Simulation summary

With PBE0-D3(BJ)//ωB97X-D3(BJ), we obtain for the gas-phase ion-pair formation e⁻ + MoCp(OMe)2 → MoCp(OMe)⁺ + OCH3⁻ + e⁻ (remark: not checked against measurements) a thermochemical threshold E_th(0 K) of 7.55 eV.

With ωB97M-V//ωB97X-D3(BJ), we obtain for the gas-phase ion-pair formation e⁻ + BCl(OEt) → B(OEt)⁺ + Cl⁻ + e⁻ (remark: not checked against measurements) a thermochemical threshold E_th(0 K) of 8.29 eV.

Calculations on electron-impact ion-pair formation from gas-phase Fe(CO)4(OH2) producing Fe(CO)4⁻ and H2O⁺ with ωB97M-V//ωB97X-D3(BJ) (remark: not checked against measurements; the double hybrid and the other functionals disagree) yield a thermochemical threshold E_th(0 K) of 10.89 eV.

With PBE0-D3(BJ)//ωB97X-D3(BJ), we obtain for the formation of the ReS⁺/S⁻ ion pair in electron collisions with free ReS2 molecules (remark: not checked against measurements) a thermochemical threshold E_th(0 K) of 10.98 eV.

Calculations on the SnOBr + Br⁻ channel of DEA to gaseous SnOBr2 with PBE0-D3(BJ)//ωB97X-D3(BJ) (remark: not checked against measurements) yield a thermochemical threshold E_th(0 K) of -0.96 eV.

Calculations on the Rh(PF3) + H⁺ + 2e⁻ channel in the electron ionization of gas-phase RhH(PF3) with CCSD(T)//ωB97X-D3(BJ) (remark: not checked against measurements) yield a thermochemical threshold E_th(0 K) of 16.49 eV.

Calculations on the gas-phase dissociative ionization e⁻ + AlCl2(NEtMe) → AlCl2 + NEtMe⁺ (rearranged) + 2 e⁻ with r²SCAN-D4//ωB97X-D3(BJ) (remark: not checked against measurements) yield a thermochemical threshold E_th(0 K) of 9.02 eV.

Calculations on electron attachment to an isolated ReO2(NH2) molecule with dissociation into neutral ReO2 and the NH2⁻ anion with r²SCAN-D4//ωB97X-D3(BJ) (remark: not checked against measurements) yield a thermochemical threshold E_th(0 K) of 4.05 eV.

Calculations on the ionizing electron–molecule collision e + Cu(OAc) → OAc + Cu⁺ + 2e in the gas phase with ωB97M-V//ωB97X-D3(BJ) (remark: not checked against measurements) yield a thermochemical threshold E_th(0 K) of 11.27 eV.

Calculations on the gas-phase ion-pair formation e⁻ + InMe(OEt) → InMe⁺ + OEt⁻ + e⁻ with CCSD(T)//ωB97X-D3(BJ) (remark: not checked against measurements) yield a thermochemical threshold E_th(0 K) of 7.63 eV.

Calculations on the gas-phase dissociative electron attachment e⁻ + TiCl4(SMe2) → TiCl3(SMe2) + Cl⁻ with PBE0-D3(BJ)//ωB97X-D3(BJ) (remark: not checked against measurements) yield a thermochemical threshold E_th(0 K) of -0.31 eV.

With ωB97M-V//ωB97X-D3(BJ), we obtain for the gas-phase dissociative electron attachment e⁻ + GaEt2Cl → GaEt2⁻ + Cl (remark: not checked against measurements) a thermochemical threshold E_th(0 K) of 3.68 eV.

With ωB97M-V//ωB97X-D3(BJ), we obtain for the gas-phase dissociative ionization e⁻ + SnMe(NH2) → Sn(NH2) + CH3⁺ + 2 e⁻ (remark: not checked against measurements) a thermochemical threshold E_th(0 K) of 12.21 eV.

Calculations on electron attachment to an isolated ZnCl(NSi2H6) molecule with dissociation into neutral ZnCl and the NSi2H6⁻ anion with B2GP-PLYP-D3(BJ)//ωB97X-D3(BJ) (remark: not checked against measurements) yield a thermochemical threshold E_th(0 K) of 1.01 eV.

With r²SCAN-D4//ωB97X-D3(BJ), we obtain for the gas-phase dissociative electron attachment e⁻ + GeMe3(CH2Ph) → GeMe3⁻ + CH2Ph (remark: not checked against measurements) a thermochemical threshold E_th(0 K) of 1.55 eV.

With B2GP-PLYP-D3(BJ)//ωB97X-D3(BJ), we obtain for the gas-phase dissociative ionization e⁻ + PH2(vinyl) → PH(vinyl) + H⁺ + 2 e⁻ (remark: not checked against measurements) a thermochemical threshold E_th(0 K) of 16.74 eV.